DFT results

When Na6Cs3SbAs2O12 in I222, orthorhombic (+1.5% shear deformation between [010] and [001]) is calculated with r²SCAN, the average nearest-neighbor distance ⟨dNN⟩ is 2.062 angstrom, the minimum first-shell distance around As is 1.709 angstrom and the distance from As to its farthest first-shell neighbor is 1.713 angstrom.
We ran r²SCAN on MoTiTa2Si4 in Pmm2, orthorhombic (uniaxial [010] strain of +1%, laterally clamped) and found that its average nearest-neighbor distance ⟨dNN⟩ is 2.603 angstrom, its minimum first-shell distance around Mo is 2.567 angstrom and its distance from Mo to its farthest first-shell neighbor is 2.598 angstrom.
When CuAg8 in C2/m, monoclinic ((100) in-plane biaxial strain of +4.5%, no out-of-plane cell relaxation) is calculated with r²SCAN, the average nearest-neighbor distance ⟨dNN⟩ is 2.846 angstrom, the minimum first-shell distance around Cu is 2.736 angstrom and the distance from Cu to its farthest first-shell neighbor is 3.118 angstrom.
When a sheet of SnZrS2Se2 (on the lattice of SnGeS2Se2) is calculated with GGA-PBEsol, the average nearest-neighbor distance ⟨dNN⟩ is 2.588 angstrom, the thickness excluding van der Waals radii is 3.366 angstrom and the average distance from the Zr site to its 6 nearest neighbors is 2.625 angstrom.